DFT results

| Formula | System | Theory | Remark | Transition-state energy referenced to the vapor-phase reactant [eV] |
|---|---|---|---|---|
| the reaction Ru(cymene)(chd)* → Ru(cyclo[C(CH(CH2)(CH3))CHCHC(CH3)CHCH])(chd)* + H* on Ru(10-15) precovered with 5.9 O per nm² | 1.69 nm² cell, chd: 1,3-cyclohexadiene, cymene: p-cymene | optB88-vdW//rev-vdW-DF2 | the same calculation in rev-vdW-DF2 missed its lab check on clean surfaces' barriers; the layer rearranges into a higher form than its reference, and a lower one may exist; the search may have missed a lower arrangement of the layer | -2.56 |